{"formula": "ScInAlN3", "sg": "#8", "case": "Cm ordered phase, 57% dissimilar pairs", "xc": "DFT (LDA)", "volume [Å³/atom]": 12.8}
{"formula": "BiGaN2", "sg": "P3m1", "xc": "PET-MAD-S 1.6 (machine-learned potential)", "volume [Å³/atom]": 16.0}
{"formula": "Hf2ZrSSe5", "sg": "#156", "case": "biaxially strained by -1.6% in the (0001) plane", "xc": "vdW-DF-C09", "volume [Å³/atom]": 23.6}
{"formula": "Sr2ZrSnO6", "sg": "#87", "xc": "DFT-r2SCAN", "volume [Å³/atom]": 13.6}